First-principles data

Q: What does HSE give for K₂U₂SnTe₆ [No. 12]?
A: The calculated band gap is 1.4 eV.

Task: estimate the r²SCAN result for Hf₂CoGe [No. 38].
Answer: states at the Fermi level per eV per atom of its element (Hf 5d) 0.60, states at the Fermi level per eV per atom of its element (Co 3d) 0.51, states at the Fermi level per eV per atom of its element (Ge 4s) 0.006 and states at the Fermi level per eV per atom of its element (Ge 4p) 0.13

Task: estimate the r²SCAN+U result for LiFeMoO₄Cl [No. 11].
Answer: electron density of states mass 7.0 m_e, effective density of conduction states at 300 K 4.6e+20 per cm³, distance to the next conduction band of its spin 0.00 eV, hole mass 9.8 m_e, hole density of states mass 11 m_e and effective density of valence states at 300 K 9.2e+20 per cm³

Task: estimate the r²SCAN+rVV10 result for CaHfZnSb₃ [No. 11].
Answer: formation energy -0.6 eV/atom

Q: What does r²SCAN give for La2PdGa [Amm2]?
A: The nearest neighbours (Pd–Ga) is 2.78 Å, the nearest neighbours (La–Ga) is 3.17 Å and the nearest neighbours (La–Pd) is 3.17 Å.

Task: estimate the r²SCAN result for Zr₅NiAs₃ [No. 193].
Answer: states at the Fermi level per eV per atom of its element (Zr 4d) 0.89, states at the Fermi level per eV per atom of its element (Ni 3d) 0.72, states at the Fermi level per eV per atom of its element (As 4s) 0.012 and states at the Fermi level per eV per atom of its element (As 4p) 0.097

Task: estimate the r²SCAN result for La₂Pd₃Ag₆ [No. 189].
Answer: mean Bader charge (La) 1.65 e, mean Bader charge (Pd) -0.77 e and mean Bader charge (Ag) -0.16 e

Q: What does r²SCAN give for Mg5Ru [C2/m]?
A: The resistivity times mean free path along worst axis is 19.8 ×10⁻¹⁶ Ω m².